Computed values

Task: estimate the r2SCAN result for NbPtCuZn intermetallic (F4̄3m).
Answer: ωp 1.42 eV, rms electron group velocity at EF 2.28 ×10⁵ m/s and product of electrical resistivity ρ and carrier mean free path λ 63.5 ×10⁻¹⁶ Ω m²